HSE gives Nb2 Pd3 Se8 (Pbam, orthorhombic) a calculated direct gap Eg^dir of 0.99 eV.

HSE predicts that SrY2Si3O10 (P-1) has a calculated direct gap Eg^dir of 6.98 eV.